{"compound": "F-transfer step from adsorbed BF3 to the Ru(0001) surface, BF3* → BF2* + F*", "method": "harmonic transition-state theory on optB88-vdW//rev-vdW-DF2", "remark": "the same calculation in rev-vdW-DF2 missed its lab check on barriers", "decadic logarithm of the forward rate coefficient in s⁻¹ at 200 °C": 4.3, "decadic logarithm of the forward rate coefficient in s⁻¹ at 300 °C": 5.5, "decadic logarithm of the forward rate coefficient in s⁻¹ at 400 °C": 6.4, "log₁₀(k_−1/s⁻¹), reverse step, per site with θ = 1 for each reacting adsorbate, T = 300 °C": 10.8, "log₁₀ of the surface reaction probability per collision from the gas phase at 300 °C": -6.9}
{"compound": "H-transfer step from adsorbed SiH3Cl to the Mo(111) surface, SiH3Cl* → SiH2Cl* + H*", "method": "harmonic transition-state theory on RPBE//rev-vdW-DF2", "remark": "it probably has a faster way to split", "decadic logarithm of the forward rate coefficient in s⁻¹ at 200 °C": 12.8, "decadic logarithm of the forward rate coefficient in s⁻¹ at 300 °C": 12.9, "decadic logarithm of the forward rate coefficient in s⁻¹ at 400 °C": 12.9, "log₁₀(k_−1/s⁻¹), reverse step, per site with θ = 1 for each reacting adsorbate, T = 300 °C": 0.0, "log₁₀ of the surface reaction probability per collision from the gas phase at 300 °C": 0.0}